First-principles data

r2SCAN predicts that Mn3Ni9Ga3Al (Pm-3m) has a mean Bader basin volume (Mn) of 10.6 Å³, a mean Bader basin volume (Ni) of 12.7 Å³, a mean Bader basin volume (Ga) of 11.9 Å³ and a mean Bader basin volume (Al) of 6.5 Å³. r2SCAN predicts that Ac2Pt3GaSi4 (P-4m2) has a mean Bader basin volume (Ac) of 22.7 Å³, a mean Bader basin volume (Pt) of 24.1 Å³, a mean Bader basin volume (Ga) of 16.4 Å³ and a mean Bader basin volume (Si) of 14.7 Å³. r2SCAN+rVV10 predicts that C12H18N2O2 (P21/c) has a mean Bader basin volume (C) of 7.3 Å³, a mean Bader basin volume (H) of 6.1 Å³, a mean Bader basin volume (O) of 16.9 Å³ and a mean Bader basin volume (N) of 11.1 Å³. r2SCAN+rVV10 predicts that SrYBi2 (R-3m) has a mean Bader basin volume (Sr) of 21.3 Å³, a mean Bader basin volume (Y) of 17.9 Å³ and a mean Bader basin volume (Bi) of 50.0 Å³. r2SCAN predicts that MgPtZn2 (Pmmn) has a mean Bader basin volume (Mg) of 5.3 Å³, a mean Bader basin volume (Pt) of 24.9 Å³ and a mean Bader basin volume (Zn) of 14.6 Å³. r2SCAN+rVV10 gives CsPdCl3 (Ibam) a mean Bader basin volume (Cs) of 36.0 Å³, a mean Bader basin volume (Pd) of 22.0 Å³ and a mean Bader basin volume (Cl) of 30.1 Å³. r2SCAN predicts that MgGaAl (Pnma) has a mean Bader basin volume (Mg) of 6.9 Å³, a mean Bader basin volume (Ga) of 34.3 Å³ and a mean Bader basin volume (Al) of 13.6 Å³. r2SCAN+rVV10 gives C15H14InNOS (P-1) a mean Bader basin volume (N) of 13.5 Å³, a mean Bader basin volume (H) of 6.8 Å³, a mean Bader basin volume (In) of 16.4 Å³, a mean Bader basin volume (C) of 11.0 Å³, a mean Bader basin volume (O) of 15.2 Å³ and a mean Bader basin volume (S) of 25.1 Å³. r2SCAN gives delafossite copper gallium oxide (R-3m) a mean Bader basin volume (Cu) of 14.2 Å³, a mean Bader basin volume (Ga) of 6.9 Å³ and a mean Bader basin volume (O) of 11.2 Å³. r2SCAN+rVV10 gives Ge3Te2Se (Pmmn) a mean Bader basin volume (Ge) of 19.7 Å³, a mean Bader basin volume (Te) of 32.2 Å³ and a mean Bader basin volume (Se) of 27.7 Å³. r2SCAN gives Mg3PdCu2 (P4/mmm) a mean Bader basin volume (Mg) of 5.7 Å³, a mean Bader basin volume (Pd) of 26.6 Å³ and a mean Bader basin volume (Cu) of 24.3 Å³. r2SCAN predicts that Sr2In2Ga (C2/m) has a mean Bader basin volume (Sr) of 22.2 Å³, a mean Bader basin volume (In) of 38.9 Å³ and a mean Bader basin volume (Ga) of 29.3 Å³.